Simulation summary

At the HSE06 on r2SCAN geometries level, an O atom (bonded to 2 In and 1 Zn; 2.96 Å from the defect) at an O vacancy holding one H (charge -1; as H on metal; the missing O was bonded to 3 In and 1 Ga; nearest metals Ga at 1.6 Å, In at 2.2 Å, In at 2.4 Å, In at 2.5 Å and Ga at 3.4 Å) in amorphous InGaZnO_x (In/Ga/Zn molar ratio 2/1/2) (remark: such values missed their lab check; a learned potential made the glass; it may ionize in a larger cell; metals trap two of the electrons, and in HSE06 such forms are almost never as stable as charge +1; includes a lasting rearrangement of the glass) shows a ¹⁷O C_Q of 6.07 MHz.

At the r2SCAN level, a free-standing 1.8 nm thick (110) film of TiN in #225 (at 300 K, for charge transport in the [1-10] direction in a slab of 12 atomic planes) (remark: not checked against measurements; magnetic here, unlike the bulk, perhaps spuriously; functionals differ widely on its moments) shows a width-normalized ballistic conductance at ΔEF = -0.2 eV of 16.5 G₀/nm, a width-normalized ballistic conductance at ΔEF = -0.1 eV of 16.6 G₀/nm, a width-normalized ballistic conductance at ΔEF = +0.1 eV of 18.9 G₀/nm and a width-normalized ballistic conductance at ΔEF = +0.2 eV of 19.2 G₀/nm.